* dissociation of adsorbed cyclo[CH(SiH)CHCHCHCH] into adsorbed Cp and SiH on the Si-terminated (112) surface of tetragonal MoSi2: harmonic transition-state theory on rev-vdW-DF2 (remark: this method missed its lab check on barriers; the surface itself rearranges; the saddle has no imaginary mode on a rigid slab) decadic logarithm of the forward rate coefficient in s⁻¹ at 200 °C 7.8, decadic logarithm of the forward rate coefficient in s⁻¹ at 300 °C 9.2, decadic logarithm of the forward rate coefficient in s⁻¹ at 400 °C 10.1, lg(k_rev/s⁻¹) at 300 °C, site-normalised, unit coverages 10.2
* the reaction CH3CCHCCH2* → CH2CCHCCH2* + H* on Al/Rh-terminated RhAl(110): harmonic transition-state theory on RPBE//rev-vdW-DF2 decadic logarithm of the forward rate coefficient in s⁻¹ at 200 °C 8.8, decadic logarithm of the forward rate coefficient in s⁻¹ at 300 °C 9.5, decadic logarithm of the forward rate coefficient in s⁻¹ at 400 °C 10.0, lg(k_rev/s⁻¹) at 300 °C, site-normalised, unit coverages 8.6
* Al(CH3)Cl2* dissociation into AlCl2* and CH3* on Ru(0001): harmonic transition-state theory on RPBE//rev-vdW-DF2 (remark: a bond is so stretched that an adsorbate may be little more than its pieces; no saddle, as the path falls straight to the products) decadic logarithm of the forward rate coefficient in s⁻¹ at 200 °C 10.6, decadic logarithm of the forward rate coefficient in s⁻¹ at 300 °C 10.7, decadic logarithm of the forward rate coefficient in s⁻¹ at 400 °C 10.7
* formation of cyclo[C(CHC)CHCHCHCH]* and H* from cyclo[C(CHCH)CHCHCHCH]* on the Ir(111) facet: harmonic transition-state theory on optB88-vdW//rev-vdW-DF2 (remark: the same calculation in rev-vdW-DF2 missed its lab check on barriers) decadic logarithm of the forward rate coefficient in s⁻¹ at 200 °C 8.0, decadic logarithm of the forward rate coefficient in s⁻¹ at 300 °C 8.9, decadic logarithm of the forward rate coefficient in s⁻¹ at 400 °C 9.6, lg(k_rev/s⁻¹) at 300 °C, site-normalised, unit coverages 8.6
* dissociation of adsorbed CHCHC into adsorbed CCHC and H on Rh(111): harmonic transition-state theory on r2SCAN+rVV10//rev-vdW-DF2 (remark: the same calculation in rev-vdW-DF2 missed its lab check on barriers; the slab's lower magnetic state isn't used) decadic logarithm of the forward rate coefficient in s⁻¹ at 200 °C 6.4, decadic logarithm of the forward rate coefficient in s⁻¹ at 300 °C 7.6, decadic logarithm of the forward rate coefficient in s⁻¹ at 400 °C 8.4, lg(k_rev/s⁻¹) at 300 °C, site-normalised, unit coverages 8.2
* Al(CH3)3F* dissociation into Al(CH3)2F* and CH3* on Mo(321): harmonic transition-state theory on r2SCAN+rVV10//rev-vdW-DF2 (remark: the same calculation in rev-vdW-DF2 missed its lab check on barriers; a bond is so stretched that an adsorbate may be little more than its pieces; the barrier may be far too high, as the path may not begin at the reactant's lowest pose; the path may not begin at the reactant's pose) decadic logarithm of the forward rate coefficient in s⁻¹ at 200 °C 9.4, decadic logarithm of the forward rate coefficient in s⁻¹ at 300 °C 10.2, decadic logarithm of the forward rate coefficient in s⁻¹ at 400 °C 10.7
* elementary step Al(CH3CH(CH2)CH3)3Br* → Al(CH3CH(CH2)CH3)2Br* + CH3CH(CH2)CH3* over the Al–Sc-terminated (111) surface of Al3Sc: harmonic transition-state theory on optB88-vdW//rev-vdW-DF2 (remark: the same calculation in rev-vdW-DF2 missed its lab check on barriers) decadic logarithm of the forward rate coefficient in s⁻¹ at 200 °C 5.6, decadic logarithm of the forward rate coefficient in s⁻¹ at 300 °C 6.8, decadic logarithm of the forward rate coefficient in s⁻¹ at 400 °C 7.7, lg(k_rev/s⁻¹) at 300 °C, site-normalised, unit coverages 2.6
* dissociation of adsorbed WF3 into adsorbed WF2 and F on W(110): harmonic transition-state theory on r2SCAN+rVV10//rev-vdW-DF2 (remark: the same calculation in rev-vdW-DF2 missed its lab check on barriers) decadic logarithm of the forward rate coefficient in s⁻¹ at 200 °C 5.6, decadic logarithm of the forward rate coefficient in s⁻¹ at 300 °C 6.9, decadic logarithm of the forward rate coefficient in s⁻¹ at 400 °C 7.9, lg(k_rev/s⁻¹) at 300 °C, site-normalised, unit coverages 6.4
* CHNH2* ⟶ CNH2* + H* at the Si-terminated (011) facet of RhSi (MnP structure type, lattice constants b < a < c): harmonic transition-state theory on r2SCAN+rVV10//rev-vdW-DF2 (remark: the same calculation in rev-vdW-DF2 missed its lab check on barriers) decadic logarithm of the forward rate coefficient in s⁻¹ at 200 °C -2.7, decadic logarithm of the forward rate coefficient in s⁻¹ at 300 °C 0.0, decadic logarithm of the forward rate coefficient in s⁻¹ at 400 °C 1.9, lg(k_rev/s⁻¹) at 300 °C, site-normalised, unit coverages 4.3
* the reaction NbBr2* → NbBr* + Br* on Si-terminated NbSi2(10-12): harmonic transition-state theory on optB88-vdW//rev-vdW-DF2 (remark: the same calculation in rev-vdW-DF2 missed its lab check on barriers; the surface itself rearranges) decadic logarithm of the forward rate coefficient in s⁻¹ at 200 °C 9.0, decadic logarithm of the forward rate coefficient in s⁻¹ at 300 °C 9.7, decadic logarithm of the forward rate coefficient in s⁻¹ at 400 °C 10.2
* dissociation of adsorbed CH3C(CH2)OH into adsorbed CH2C(CH2)OH and H on Cu(111): harmonic transition-state theory on optB88-vdW//rev-vdW-DF2 (remark: the same calculation in rev-vdW-DF2 missed its lab check on barriers) decadic logarithm of the forward rate coefficient in s⁻¹ at 200 °C 0.7, decadic logarithm of the forward rate coefficient in s⁻¹ at 300 °C 2.7, decadic logarithm of the forward rate coefficient in s⁻¹ at 400 °C 4.2, lg(k_rev/s⁻¹) at 300 °C, site-normalised, unit coverages 7.0, reactive sticking coefficient at 300 °C (log10) -8.0
* reaction Al(N(CH3)2)3* → Al(N(CH3)2)2* + N(CH3)2* on Al-terminated θ-CuAl2(001): harmonic transition-state theory on rev-vdW-DF2 (remark: this method missed its lab check on barriers) decadic logarithm of the forward rate coefficient in s⁻¹ at 200 °C 4.4, decadic logarithm of the forward rate coefficient in s⁻¹ at 300 °C 6.0, decadic logarithm of the forward rate coefficient in s⁻¹ at 400 °C 7.1, lg(k_rev/s⁻¹) at 300 °C, site-normalised, unit coverages 6.3, reactive sticking coefficient at 300 °C (log10) 0.0
* reaction NH* → H* + N* on N/Ti-terminated TiN(100): harmonic transition-state theory on optB88-vdW//rev-vdW-DF2 (remark: the same calculation in rev-vdW-DF2 missed its lab check on barriers) decadic logarithm of the forward rate coefficient in s⁻¹ at 200 °C -12.9, decadic logarithm of the forward rate coefficient in s⁻¹ at 300 °C -8.5, decadic logarithm of the forward rate coefficient in s⁻¹ at 400 °C -5.4, lg(k_rev/s⁻¹) at 300 °C, site-normalised, unit coverages 4.7
* the reaction Ir(cyclo[CCHCHCHCH])* → Ir* + cyclo[CCHCHCHCH]* on Al/Ir-terminated IrAl(110): harmonic transition-state theory on rev-vdW-DF2 (remark: this method missed its lab check on barriers) decadic logarithm of the forward rate coefficient in s⁻¹ at 200 °C -0.3, decadic logarithm of the forward rate coefficient in s⁻¹ at 300 °C 2.1, decadic logarithm of the forward rate coefficient in s⁻¹ at 400 °C 3.8, lg(k_rev/s⁻¹) at 300 °C, site-normalised, unit coverages 11.9
* step in which adsorbed CH3CH(CH)NC(CH3)N and adsorbed O react to give adsorbed CH3CH(C)NC(CH3)N and adsorbed OH on Co(0001): harmonic transition-state theory on optB88-vdW//rev-vdW-DF2 (remark: the same calculation in rev-vdW-DF2 missed its lab check on barriers) log10 of the forward rate constant in site⁻¹ s⁻¹ at 200 °C and unit coverages -0.7, log10 of the forward rate constant in site⁻¹ s⁻¹ at 300 °C and unit coverages 1.7, log10 of the forward rate constant in site⁻¹ s⁻¹ at 400 °C and unit coverages 3.5, lg(k_rev/s⁻¹) at 300 °C, site-normalised, unit coverages 1.9
* surface reaction SiHF2* → SiF2* + H* on the Si-terminated IrSi(011) surface (axes b < a < c): harmonic transition-state theory on RPBE//rev-vdW-DF2 (remark: the barrier may be far too high, as the path may not begin at the reactant's lowest pose) decadic logarithm of the forward rate coefficient in s⁻¹ at 200 °C 7.5, decadic logarithm of the forward rate coefficient in s⁻¹ at 300 °C 8.3, decadic logarithm of the forward rate coefficient in s⁻¹ at 400 °C 8.9, lg(k_rev/s⁻¹) at 300 °C, site-normalised, unit coverages 6.2